First-principles data

At the HSE06 level, the C-F pair (C_Si–F_O) in alpha-quartz silica (P3221) (charge 0, spin 1/2, about C1 symmetry, nucleus: O with 1 C at 1.36 Å and 1 Si at 1.64 Å, 1.36 Å from the atom with the most spin) shows a principal component of A(¹⁷O) with the smallest absolute value of 3.29 MHz, a ¹⁷O A-tensor eigenvalue of intermediate magnitude of 4.29 MHz, a ¹⁷O principal hyperfine coupling constant (largest in magnitude) of -47.7 MHz and an A_iso^core(¹⁷O) of 12.3 MHz.
According to LAK on r²SCAN geometries, a Ga atom (neighbours O at 1.90, 1.94, 1.98 and 1.98 Å; H at 1.61 Å; nearest metal In at 2.97 Å; 1.61 Å from the defect) at an O vacancy holding one H (charge -1; as H on metal; the missing O was bonded to 2 In, 1 Ga and 1 Zn; nearest metals In at 2.1 Å, Ga at 2.1 Å, Zn at 2.2 Å, In at 2.3 Å and Zn at 3.3 Å) in amorphous form of InGaZnO4 (remark: such values missed their lab check; a learned potential made the glass; it may ionize in a larger cell; metals trap two of the electrons, and in HSE06 such forms are almost never as stable as charge +1) has a gallium-71 quadrupolar coupling C_Q of 14.0 MHz and a ηQ of 0.72.
According to transition-state theory on rev-vdW-DF2//r²SCAN+rVV10, (benzene)(1,3-cyclohexadiene)ruthenium adsorbed on a full inhibitor layer of bis(dimethylamino)dimethylsilane (bound by SiMe2(NMe2)2 → SiC6H17N2* + ½ H2; 1.9 per nm²) on bare Ru(0001) (1.57 nm² cell) (remark: not checked against measurements; with estimated vibrations) has an Arrhenius activation energy of molecular desorption at 250 °C of 0.53 eV, a log10(k_des/s⁻¹) for molecular desorption at 150 °C of 11.5 and a log10(k_des/s⁻¹) for molecular desorption at 250 °C of 12.8.